formula, symmetry, theory, remark, result
Fe9NbTi2, "R-3m, rhombohedral", DFT (r2SCAN), -, resistivity times mean free path along worst axis 24.1 ×10⁻¹⁶ Ω m²; spin polarisation of current 31 %
BiCScY2, "P4/mmm, tetragonal", DFT (r2SCAN), "metallic, and in good metals electrons carry most of the heat", bulk over shear modulus 1.52; longitudinal sound speed 4.90 km/s; transverse sound speed 2.90 km/s; mean sound speed 3.21 km/s; Debye temperature 340 K; minimum lattice thermal conductivity 0.75 W/(m K)
La2Pd6As, C2/m, DFT (r2SCAN), -, formation energy -0.82 eV per atom
Ga4TbTi2, "I4/mmm, tetragonal", DFT (r2SCAN), -, quadrupole coupling size (Ga) 26.3 MHz; highest NQR line (Ga) 13.5 MHz
CeN2NpTe, "I4mm, tetragonal", DFT (r2SCAN), -, energy above hull 8 meV/atom; cohesive energy 5.75 eV/atom; density 8.75 g/cm³; formation energy with spin-orbit coupling -1.726 eV/atom
Ag2BaS2SiTe2, "C2, monoclinic", r²SCAN+rVV10 shifted to the HSE06 gap, -, calculated onset above band gap 1.24 eV; onset of direct absorption at 10 per μm 2.99 eV; direct absorption at 589 nm 0.45 per μm; efficiency of an ideal solar cell 0.5 μm thick by direct absorption 10.6 %
NiPdRhS4, "Imma, orthorhombic", DFT (r2SCAN), -, "electrons per atom (filled shells, S 3p) 4.4; band centre from the Fermi level (filled shells, S 3p) -4.29 eV"
InPt2Sr, "Pmma, orthorhombic", DFT (r2SCAN), -, field gradient Vzz (Sr) -3.36 ×10²¹ V/m²; field gradient's asymmetry (Sr) 0.81; quadrupole coupling size (Sr) 24.8 MHz; highest NQR line (Sr) 3.90 MHz; field gradient Vzz (In) 15.3 ×10²¹ V/m²; field gradient's asymmetry (In) 0.00
Br6LiRe, "C2/m, monoclinic", r²SCAN+rVV10, -, resistivity times mean free path along worst axis 190 ×10⁻¹⁶ Ω m²; spin polarisation of current 100 %
NiO6RhSr3, "R-3c, rhombohedral", r²SCAN+U, -, quadrupole coupling size (O) 4.25 MHz; highest NQR line (O) 1.14 MHz
Bi2CaPd7, "I4/mmm, tetragonal", DFT (r2SCAN), -, nearest neighbours (Pd–Bi) 2.74 Å; nearest neighbours (Ca–Pd) 2.86 Å
magnesium bromide chloride (MgBrCl), "C2/m, monoclinic", r²SCAN+rVV10, -, nearest neighbours (Mg–Cl) 2.51 Å; nearest neighbours (Mg–Br) 2.66 Å
Ga2TiV, "P4/mmm, tetragonal", DFT (r2SCAN), -, nearest neighbours (V–Ga) 2.74 Å; nearest neighbours (Ti–Ti) 2.75 Å
TlCaMnCl5, C2/c, r²SCAN+U+rVV10, -, electron density of states mass 3.2 m_e; effective density of conduction states at 300 K 1.4e+20 per cm³; distance to the next conduction band of its spin 0.17 eV; hole mass 5.7 m_e; hole density of states mass 7.4 m_e; effective density of valence states at 300 K 5e+20 per cm³
trirutile F6FeLiNi, "P4_2nm, tetragonal", r²SCAN+U, -, energy above hull 0.0 meV/atom; density 4.00 g/cm³
cesium hydrogen sulfate (CsHSO4), "P2_1/m, monoclinic", r²SCAN shifted to the HSE06 gap, -, refractive index at long wavelengths 1.55; electronic permittivity 2.40; refractive index at 589 nm 1.56; birefringence at long wavelengths 0.057; birefringence at 589 nm 0.059; Abbe number 81
Fe4TaZr3, "P4/mmm, tetragonal", DFT (r2SCAN), -, "sizes of spin moments (with spin-orbit coupling, Fe) 1.47 μB"
AlSbY2, "Amm2, orthorhombic", r²SCAN+rVV10, -, quadrupole coupling size (Sb) 100 MHz; highest NQR line (Sb) 29.5 MHz
HfN4SrZr2, "R3m, rhombohedral", DFT (r2SCAN), -, daylight through a 10 nm film 85 %; width of hyperbolic range 0.21 eV; mean interband ε2 from 800 to 2500 nm 13
CeNa2SbSe4, "P2/m, monoclinic", r²SCAN+rVV10, -, site moments (Ce) 1.01 μB
K3Pm2BiSe6, C2/m, r²SCAN+rVV10, -, formation energy -1.67 eV per atom
Ca4In5Y, "P4/mmm, tetragonal", DFT (r2SCAN), -, elastic constant (C11) 55.7 GPa; elastic constant (C12) 34.6 GPa; elastic constant (C13) 35.0 GPa; elastic constant (C33) 53.9 GPa; elastic constant (C44) 41.5 GPa; elastic constant (C66) 43.1 GPa
O8Pb2TeU, "P2_1/c, monoclinic", DFT (r2SCAN), -, electron density of states mass 46 m_e; effective density of conduction states at 300 K 7.9e+21 per cm³; distance to the next conduction band 0.00 eV; hole mass 1.6 m_e; hole density of states mass 1.6 m_e; effective density of valence states at 300 K 4.9e+19 per cm³
NpPu2Rb2S6, "C2/m, monoclinic", r²SCAN+rVV10, -, magnetic moment 0.00 μB per atom